Computed values

When V₄ZnGeC₂ in P-6m2, no. 187 is calculated with HSE, the density of states within about 0.4 eV of the Fermi level is 0.431 states/eV per atom.